First-principles data

phosphosilicate glass with one P to eight Si (modelled as Si32P4O74), reaction P=O + HCl → P(Cl)-OH of one molecule with one P=O bond, at one 1.45 Å bond picked as typical, with the attacked P bonded to O at 1.45, O at 1.57, O at 1.57 and O at 1.58 Å, and the double bond's O to 1 P, before the molecule comes; r²SCAN+rVV10 (remark: the glass is a bond-switching model); Bader charge of the attacked P 3.76 e; Bader charge of the double bond's O -1.47 e
BPSG with an atomic ratio B:P:Si = 3:2:14 (modeled as Si$_{28}$B$_{6}$P$_{4}$O$_{75}$), reaction P=O + HCl → P(Cl)-OH of one molecule with one P=O bond, at one 1.45 Å bond picked for a low transition state, with the attacked P bonded to 4 O, and the double bond's O to 1 P, in the product; r²SCAN+rVV10 (remark: the glass is a bond-switching model); Bader charge of the attacked P 3.61 e; Bader charge of the double bond's O -1.40 e; Bader charge of the molecule's Cl -0.59 e; Bader charge of the transferred H 0.66 e